1. HfNiSn half-Heusler: HSE06 with spin-orbit coupling HSE06+SOC band gap 0.41 eV, signed inversion gap at the HSE06 level (positive if normal, negative if inverted) 1.22 eV, topological bandgap Eg,topo (HSE06) 0.00 eV
2. Bi2In2Te2Se3 (R-3m): HSE06 with spin-orbit coupling HSE06+SOC band gap 0.28 eV, signed inversion gap at the HSE06 level (positive if normal, negative if inverted) -0.56 eV
3. full-Heusler Na2TlSb: HSE06 with spin-orbit coupling HSE06+SOC band gap 0.35 eV, signed inversion gap at the HSE06 level (positive if normal, negative if inverted) 0.39 eV, topological bandgap Eg,topo (HSE06) 0.00 eV
4. strontium lanthanum thallium arsenide (SrLaTl2As3) (P21/m, #11): HSE06 with spin-orbit coupling HSE06+SOC band gap 0.13 eV, signed inversion gap at the HSE06 level (positive if normal, negative if inverted) -0.39 eV, topological bandgap Eg,topo (HSE06) 0.13 eV
5. strontium lanthanum iodide (SrLaI4) (C2/c, #15): HSE06 with spin-orbit coupling HSE06+SOC band gap 0.00 eV, topological bandgap Eg,topo (HSE06) 0.00 eV
6. Bi4Te2S (R-3m): HSE06 with spin-orbit coupling HSE06+SOC band gap 0.00 eV
7. BaPoO3 (Pnma): HSE06 with spin-orbit coupling HSE06+SOC band gap 1.04 eV, signed inversion gap at the HSE06 level (positive if normal, negative if inverted) -1.59 eV, topological bandgap Eg,topo (HSE06) 1.04 eV
8. GeAsSe (P-3m1, #164): HSE06 with spin-orbit coupling HSE06+SOC band gap 0.06 eV, signed inversion gap at the HSE06 level (positive if normal, negative if inverted) -0.55 eV
9. W2N3H (P63/mmc): HSE06 with spin-orbit coupling HSE06+SOC band gap 0.00 eV, topological bandgap Eg,topo (HSE06) 0.00 eV